Simulation summary

| formula | space group | functional | energy given off on taking up N2 [eV per molecule] | mass that the first step takes up as N2 [%] |
|---|---|---|---|---|
| orthorhombic Mn₆Co₅Ga | Cmmm | r²SCAN | 2.01 | 5.1 |
| HfTaB2 | Amm2 | r²SCAN | 8.35 | 0.7 |
| orthorhombic YNi₂Ga | Pmma | r²SCAN | 6.19 | 2.0 |
| CaRh3B2 | P6/mmm | r²SCAN | 2.74 | 7.6 |